Calculated properties

1. dissociation of adsorbed CH$_3$NC(CH$_3$)NCH$_2$ into adsorbed CH$_3$NC(CH$_3$)NCH and H on Cu(111): r2SCAN+rVV10//rev-vdW-DF2 (remark: the same calculation in rev-vdW-DF2 missed its lab check) activation energy from the adsorbed reactant 1.11 eV, E$_{TS}$ − E(gas-phase reactant) -0.92 eV
2. HfZrO4 in Pc, Sc on Hf's site next to W on Hf's site, polar orthorhombic phase, Hf and Zr in alternate (001) planes, charge 0, spin 1/2, about C1 symmetry, nucleus: Zr with 7 O at 2.03 to 2.27 Å, 3.41 Å from the atom with the most spin: DD-PBE0 on HSE06 geometries (remark: hardly checked against measurements for such a metal; the isotropic part is numerically unsure by about 3 MHz; the isotropic part lacks core polarization) ⁹¹Zr Fermi contact term A$_{iso}$ -6.90 MHz
3. polar orthorhombic (Pca21) HfO2 with La on 12.5% of the cation sites and compensating vacancies on 3.12% of the O sites, clamped to the polar phase's (111) plane at +2% biaxial strain, in its own lowest orientation, one quasi-random Hf28La4O62 cell: r2SCAN+rVV10 (remark: the best-oriented polar phase is strongly distorted) V/N$_{cation}$ 35.24 Å3, mean of the two in-plane normal stresses (positive in tension) 5.7 GPa
4. gaseous Si(O)HBr, name: bromohydridooxosilicon: binary-encounter-Bethe (BEB) theory on G0W0 levels//ωB97X-D3(BJ) (remark: not checked against measurements) total electron-impact ionization cross section Q$_{ion}$(12 eV) 0.0889 Å², total electron-impact ionization cross section Q$_{ion}$(15 eV) 1.18 Å², total electron-impact ionization cross section Q$_{ion}$(20 eV) 3.30 Å², total electron-impact ionization cross section Q$_{ion}$(30 eV) 6.16 Å², total electron-impact ionization cross section Q$_{ion}$(50 eV) 8.41 Å², total electron-impact ionization cross section Q$_{ion}$(70 eV) 8.82 Å²
5. bond scission in HCOOH* to give HCO* and OH* on Ir(111) with a pre-existing CO adlayer of density 7.8 nm⁻², surface cell area 1.03 nm²: optB88-vdW//rev-vdW-DF2 (remark: the same calculation in rev-vdW-DF2 missed its lab check on clean surfaces' barriers; the layer rearranges into a higher form than its reference, and a lower one may exist; any barrier to entering the layer is left out) E$_{TS}$ − E(gas-phase reactant) 0.14 eV
6. InP, N–P defect pair (N$_{\mathrm{P}}$–P$_{\mathrm{In}}$), charge +1, spin 1/2, about C3v symmetry, nucleus: P with 4 In at 2.55 to 2.56 Å, 3.71 Å from the atom with the most spin, mean of 3 alike: r2SCAN on HSE06 geometries (remark: this charge is never the stable one; the isotropic part lacks core polarization) A$_{iso}$(³¹P) 12.5 MHz, dipolar ³¹P hyperfine coupling T (A∥ = A$_{iso}$ + 2T) 9.60 MHz
7. bilayer of α-In2Se3-type Al2Te3 (fourfold side down) in AbBcA BaAcB stacking, anion positions in capital letters, lowest atomic plane first: optB86b-vdW (remark: not checked against measurements; rough, as the gap is nearly or fully closed) electrostatic potential of the top vacuum region relative to the bottom one -2121.4 mV, wavenumber of the rigid-layer shear mode 11.9 cm^-1, LB mode frequency (rigid-layer approximation) 21.3 cm^-1
8. anatase TiO$_2$ in I4$_1$/amd, No. 141, N–Y defect pair (N$_{\mathrm{O}}$–Y$_{\mathrm{Ti}}$), charge -1, spin 1/2, about C2v symmetry, nucleus: O with 3 Ti at 1.84 to 2.01 Å, 3.91 Å from the atom with the most spin, mean of 2 alike: DFT-HSE06 (remark: this charge is never the stable one) smallest-magnitude principal value of the ¹⁷O hyperfine tensor 2.03 MHz, ¹⁷O HFC principal value A$_{ii}$ (second largest in magnitude) 2.12 MHz, ¹⁷O principal hyperfine coupling constant (largest in magnitude) 2.57 MHz, core spin-polarisation contribution to A$_{iso}$(¹⁷O) -0.07 MHz
9. Ru-doped 2H-MoS$_2$ (P63/mmc) with 4.17% of Mo sites substituted (7.7×10²⁰ cm⁻³), bulk layered material, dopants in the neutral charge state, periodically repeated, pristine-host r2SCAN+rVV10 cell, C2v (mm2) point symmetry at the dopant site, without SOC: HSE06 on r2SCAN+rVV10 geometries (remark: not checked against measurements; another form is close in energy, and other methods may prefer it; the valence band edge is ill-defined) calculated mean position of the second-lowest impurity band in the band gap with respect to the valence band top 1.35 eV, calculated onset of the second-lowest impurity band in the band gap above the VBM 1.16 eV, calculated upper edge of the second-lowest dopant-induced band in the band gap above the valence-band maximum 1.41 eV, occupation of the second-lowest in-gap impurity band 0.0 %, share on Ru of the second-lowest impurity band in the gap 24 %, Ru-neighbor weight of the next-to-lowest impurity band in the gap 13 %
10. clean tungsten (110) surface, ordered monolayer of the carboxylic acid C8H8O2 (R-COOH → RCOO* + ½ H2, R = benzyl), surface density 3.54 molecules per nm², 1 in each cell: optB88-vdW on rev-vdW-DF2 geometries (remark: this kind of calculation missed its lab check; such changes were mostly too negative; noisy by about 0.05 eV) coating-induced work function change -1.70 eV
11. gas-phase dissociative electron attachment e⁻ + Ta(NtBu)(OH) → Ta(OH)⁻ + NtBu: CCSD(T)//ωB97X-D3(BJ) (remark: not checked against measurements) thermochemical threshold at 0 K 5.76 eV
12. zincblende AlP, Rh replacing Al: DFT-r2SCAN (remark: this charge state isn't settled) Bader charge of the Rh atom in charge state 0 0.01 e, Bader charge of the Rh atom in charge state -1 0.06 e
13. monoclinic HfO2 in P21/c, Sr on Hf's site next to interstitial Cu, charge 0, spin 1/2, about C1 symmetry, nucleus: O with 1 Cu at 1.93 Å and 3 Hf at 2.12 to 2.21 Å, 1.93 Å from the atom with the most spin: r2SCAN on HSE06 geometries (remark: the sign means little, as η is near 1) eQV_zz/h at the ¹⁷O nucleus -3.34 MHz
14. Ti2AlC in P63/mmc, V migration by the vacancy mechanism, starting from V on Al's site and a vacancy of Al, whose lowest pair has V moved to Ti's site: DFT-r2SCAN vanadium Bader net charge in the minimum-energy state 0.96 e, magnetic moment of V in the lowest-energy state 0.15 μ_B, ΔV$_{rel}$ (ground state) -3.6 Å3, nearest vanadium-carbon separation in the lowest-energy state 2.04 angstrom
15. alpha-quartz SiO2 in P3221, Al on Si's site next to Zr on Si's site, net spin 2 μB at charge +1 and 1 μB at charge 0, in a metastable form at charge +1: HSE06 + one-dimensional multiphonon theory (remark: the same atoms are lower as another defect; from an extrapolated curve; such values missed their lab check badly, and real capture can be far faster) direct multiphonon hole capture cross-section at 300 K, charge state 0 4.4e-19 cm², direct multiphonon hole capture cross-section at 150 K, charge state 0 7.7e-21 cm², direct multiphonon hole capture cross-section at 450 K, charge state 0 2.3e-18 cm², direct multiphonon rate coefficient for hole capture at T = 300 K into the defect with initial charge q = 0 2.5e-12 cm³/s, E$_a$(σ$_p$) near 300 K, q = 0 before capture 0.12 eV
16. GeAsSe in Pnna, No. 52, interstitial Mn, using elemental reference phases for the atomic chemical potentials: r2SCAN+rVV10 with HSE06 band edges (remark: a lower state may be missing; not checked against measurements) defect formation energy E^f for a mid-gap Fermi level 0.23 eV, defect charge state q (E$_F$ at midgap) 2 e